Simulation summary

one-shot HSE06 on r2SCAN+rVV10 orbitals and geometries predicts that a substrate-free HfO2 film 6 cation layers thick, cut parallel to the (-111) plane of the monoclinic P21/c crystal (2 H2O adsorbed per face, 2 Y for Hf and 1 O vacancy per 44 Å² cell, dopants in the second cation layer) (remark: not checked against measurements) has a solution energy (taking up bixbyite Y2O3 and giving off monoclinic HfO2) of 0.590 eV per Y. r2SCAN on r2SCAN+rVV10 geometries gives an unsupported (111) nanosheet comprising 6 cationic layers of orthorhombic Pca21-Hf0.5Zr0.5O2 (polar axis c, Hf and Zr in alternate planes, with 1 × (OH⁻ added on the positive face and H⁺ added on the negative face), doped with 2 Y for Hf and 1 O vacancy per 45 Å² cell, dopants in the middle layers) (remark: not checked against measurements; the doped film is only metastable) a solution energy (taking up bixbyite Y2O3 and giving off monoclinic HfO2) of 0.348 eV per Y.